First-principles data

Sr2PbGe2 (Cmmm), O_i^{0} center, simulation box of 30 atoms / r2SCAN / displacement d_max of the most displaced host atom: 0.380 Å
VWRh6 (P-6m2), C_i^{0} center, simulation box of 24 atoms / r2SCAN / displacement d_max of the most displaced host atom: 0.143 Å
MgTiCu4In2 (P4/mmm), In_Cu^{0} center, simulation box of 32 atoms / r2SCAN / displacement d_max of the most displaced host atom: 0.193 Å
Sn4Ge3 (P1), neutral Li interstitial, 28-atom cell / r2SCAN / displacement d_max of the most displaced host atom: 0.063 Å